Calculated properties

According to LDA+SOC, rock-salt ScSb (space group Fm-3m) has a DOS near EF (about ±0.2 eV) of 0.192 states/eV per atom and an average Fermi velocity of 6.407 10⁵ m/s.

Experiment gives Ag (Fm-3m) a shear modulus of 30.3 GPa (fcc), a Young's modulus of 83 GPa (bulk reference value), a C11 of 124 GPa (single crystal, 300 K) and a C12 of 90.7 GPa (fcc, single crystal, 298 K, adiabatic). At the GGA-PBE level, Ag (space group Fm-3m) shows a DOS near EF (about ±0.2 eV) of 0.275 states/eV per atom, an average Fermi velocity of 13.93 10⁵ m/s, a VRH shear modulus G of 27.25 GPa, an E_Hill of 74.37 GPa, a single-crystal elastic constant C11 of 111.0 GPa and a single-crystal elastic constant C12 of 81.71 GPa.